HSE06 hybrid DFT run on Ba2In4GeSn3 (P-4m2), neutral Ge-on-In antisite (site 1 of 3), 30-atom cell finished: average DOS within approximately ±0.4 eV of the Fermi level = 0.316 states/eV per atom
DFT (PBEsol) run on Be2CuGaTe4 (I-42m), Sb on the Te site, 1 out of 16 finished: calculated widest DOS gap near the Fermi level E_F = 0.515 eV, calculated E_gap (HOMO-LUMO) = 0.000 eV
HSE12s run on Fe2PtPdNi2 (P4/mmm), (101) surface, 5.1-Å-thick slab (remark: doubtful: the run may have ended in a false, metastable or unconverged electronic or spin state) finished: average DOS within approximately ±0.2 eV of the Fermi level = 0.315 states/eV per atom, spin polarization ratio near the Fermi energy = -12.45 %, highest spin magnetic moment among all atomic sites = 3.503 μB
rVV10 run on Al4AsSb3 (P3m1), neutral Sb-on-As antisite, 72-atom cell, from the pure elements (remark: doubtful: it includes the strain energy of another functional's geometry) finished: energy of formation = 0.58 eV
DFT (PBEsol) run on Ta6NbVC4 (P3m1), Cr substituting for V, 1 in 4 finished: calculated E_gap (HOMO-LUMO) = 0.000 eV
DFT (PBEsol) run on Mo8Ru (I4/mmm) finished: C33 = 469.1 GPa, C44 = 106.6 GPa, ν (Hill average) = 0.318, polycrystalline P-wave velocity = 6.439 km s⁻¹, polycrystalline transverse sound velocity = 3.325 km s⁻¹, θ_D from elastic constants = 447.8 K
HISS run on perovskite CaFeO3 (Pnma), neutral O-site vacancy (4-fold site), 40-site supercell finished: net μ_spin per cell = 34 μB, highest spin magnetic moment among all atomic sites = 3.974 μB
HSE06 hybrid DFT run on ScAgSe2 (P-3m1), (10-10) surface, 10.0 Å film finished: calculated band gap = 1.74 eV